| Formula | Symmetry | Theory | Result |
|---|---|---|---|
| ZnCoRhO₄ | Imma | r²SCAN | density 6.78 g/cm³; energy above competing phases 11 meV/atom; cohesive energy 4.60 eV/atom |
| Na₂LiSi₃ | C2/c | r²SCAN | density 1.74 g/cm³; energy above competing phases 33 meV/atom; cohesive energy 3.04 eV/atom |
| BaCuO₂(O₂) | P1̄ | r2SCAN+U | density 4.89 g/cm³; energy above competing phases 54 meV/atom |
| ScGeSbTe₄ | Pnma | r²SCAN | density 5.55 g/cm³; energy above competing phases 55 meV/atom; cohesive energy 3.32 eV/atom |
| NaIn₅Te₆ | P3̄m1 | r2SCAN+rVV10 | density 6.37 g/cm³; energy above competing phases 29 meV/atom; cohesive energy 2.96 eV/atom; states at Fermi level 0.29 per eV per atom |
| KAgS | Cmcm | r2SCAN+rVV10 | density 3.40 g/cm³; energy above competing phases 65 meV/atom; cohesive energy 3.11 eV/atom |
| Rb₂TlP₇ | P1 | r2SCAN+rVV10 | density 3.50 g/cm³; energy above competing phases 33 meV/atom; cohesive energy 3.21 eV/atom |
| W₆Fe₇ mu phase | - | r²SCAN | density 14.42 g/cm³; energy above competing phases 129 meV/atom; cohesive energy 6.06 eV/atom; states at Fermi level 0.90 per eV per atom |